First-principles data

H3PO4 attack on a SiH(GeH3)2-OH cluster representing SiGe with Si–O bond rupture in aqueous medium (microsolvated by 3 additional H2O, c(etchant) = 1 mol/L, direct path without an adduct) was studied in r2SCAN-D4/SMD//B3LYP-D4 (remark: this method missed its lab check), where its ΔG‡ at 25 °C (maximum rise in G from the reactants or any prior minimum) equals 56.3 kJ/mol and its log₁₀(k_TST/s⁻¹) per bond (25 °C, [etchant] = 1 M) equals 2.9.

Be on Ga's site next to Fe on Ga's site in β-Ga2O3 (C2/m) (charge -1, spin 5/2, on the Ga site with 4 O at a mean 1.84 Å and the Ga site with 6 O at a mean 2.00 Å, about C1 symmetry, nucleus: O with 2 Ga at 1.83 Å and 1 Fe at 1.97 Å, 1.97 Å from the atom with the most spin) was studied in DFT-HSE06, where its atomic p spin population ρp (PAW sphere) equals 0.076 electrons.

An O atom (bonded to 2 In and 1 Ga; 3.03 Å from the defect) at an O vacancy holding one H (charge +1; as H on metal; the missing O was bonded to 2 In and 2 Ga; nearest metals Ga at 2.1 Å, In at 2.2 Å, Ga at 2.4 Å, In at 2.9 Å and In at 3.4 Å) in amorphous ternary oxide containing indium and gallium in a mole ratio of 1 to 1 was studied in LAK on r2SCAN geometries (remark: such values missed their lab check; a learned potential made the glass; the structure isn't a minimum in HSE06), where its NQCC C_Q for ¹⁷O equals 5.97 MHz.

Within HSE06 ΔSCF on r2SCAN+rVV10 geometries, a Zn atom (in HOZn; bonded to O, and to 2 O of the surface) of the adsorbed product of the step O-ZnEt* + H2O → O-Zn(OH)* + C2H6 (earlier: ZnEt2 binds at O-H and loses Et as C2H6) on surface-hydroxylated bixbyite-structured In2O3(111) bearing 3.4 bridge-bonded OH per nm² (adsorption density 0.56 nm⁻²) (remark: not checked against measurements; the product may have lower forms) is found to have a Zn 2p3/2 binding-energy shift from the gas-phase ZnEt2 reference (Zn bonded to 2 C) of -1.57 eV.